- CdB2SiO6 (R-3): SCAN+rVV10 E_f -2.5 eV per atom
- ZrSn2SiO8 (Cmm2): r²SCAN (remark: without LO-TO splitting) highest optical phonon frequency at Γ 818 cm-1
- β-Al3Y: r²SCAN resistivity ρ at 300 K 19 micro-ohm cm
- NiB4 (R-3m): GGA-PBEsol (remark: without LO-TO splitting) highest optical phonon frequency at Γ 955 cm-1
- Ca2N2H (C2/c): r²SCAN ρ_calc 2.452 g cm⁻³, avg. NN distance r_NN 1.899 Å, length of lattice vector a 12.36 Å, lattice parameter b 4.087 Å, cell length c 6.145 Å, lattice angle β of the conventional cell 107.7 °
- Ti3Te (Pm-3n): HSE DOS near E_F (about ±0.2 eV) 1.208 states/eV per atom
- Ni2W3 (C2/m): SevenNet-l3i5 (machine-learned potential) (remark: without LO-TO splitting) highest optical phonon frequency at Γ 245 cm-1
- V3WN4 (Pmm2): r²SCAN ρ_calc 9.121 g cm⁻³, avg. NN distance r_NN 2.079 Å, length of lattice vector a 2.778 Å, lattice parameter b 5.365 Å, cell length c 4.797 Å, average of the 6 shortest interatomic distances from the V site 2.083 Å
- CdSnS2 (R-3m): MACE-MPA-0 (machine-learned potential) (remark: without LO-TO splitting) highest optical phonon frequency at Γ 232 cm-1
- CaSrMgMoO6 (F-43m): HSE calculated band-gap energy 3.5 eV
- Al3Cd3Sb3SO2 (Cm): HSE E_f -0.7 eV per atom
- Mo4SiCN2 (Pmm2): HSE DOS near E_F (about ±0.2 eV) 0.322 states/eV per atom